{"compound": "PbCsAs(010)", "space_group": "R3m", "system": "15.3 Å thick", "method": "PBEsol", "valence band maximum below the vacuum level [eV]": 3.03}
{"compound": "Ag5Al7", "space_group": "Pm", "system": "neutral C interstitial, 24-atom cell", "method": "vdW-DF3-opt2", "DOS within ~0.4 eV of E_F [states/eV per atom]": 0.302}
{"compound": "AlAuLa", "space_group": "Imm2", "system": "neutral vacancy on the lanthanum sublattice (12-fold site), 24-atom host supercell", "method": "r2SCAN", "DOS within ~0.4 eV of E_F [states/eV per atom]": 0.586}
{"compound": "KC₂N₂Br", "space_group": "C2/m", "method": "r2SCAN", "mean atomic volume [Å^3/atom]": 23.4}